DFT results

Within r²SCAN+rVV10, an antiparallel bilayer of GaSe sliding from AbbA BaaB to AbbA CbbC stacking (sites lettered from the bottom, anions in capitals) (remark: not checked against measurements) is found to have an interlayer binding energy (in AbbA BaaB stacking) of 14.82 meV/Å², a sliding barrier (out of AbbA BaaB stacking) of 14.45 meV per unit cell, a sliding barrier per area (out of AbbA BaaB stacking) of 1.186 meV/Å² and a sliding barrier (out of AbbA CbbC stacking) of 12.42 meV per unit cell.

Within rev-vdW-DF2, a bilayer of WSSe (S-W-Se from the bottom) on WSSe (Se-W-S from the bottom) sliding from AbA BcB to AbA CaC stacking (sites lettered from the bottom, anions in capitals) (remark: not checked against measurements; sensitive to the choice of valence shells) is found to have an interlayer binding energy Eb of 22.41 meV/Å², an interlayer slip barrier of 16.81 meV per unit cell, an area-normalised energy barrier to interlayer sliding of 1.857 meV/Å² and an ideal interlayer shear strength of 504 MPa.

Within DFT-LDA, MoS₂ (3 ML, layer sequence AbA BcB AbA) (sites lettered from the bottom, anions in capitals) (remark: not checked against measurements; the LDA lacks long-range dispersion) is found to have a per-interface interlayer cohesive energy of 12.70 meV/Å².

the AbA/CaC/AcA/CaC polytype of 4-layer WS₂ (sites lettered from the bottom, anions in capitals) was studied in r²SCAN+rVV10 (remark: not checked against measurements), where its per-interface interlayer cohesive energy equals 22.48 meV/Å², its potential step ΔV (upper minus lower vacuum) equals 54.3 mV and its OOP 2D polarization (positive when pointing up) equals 0.481 pC/m.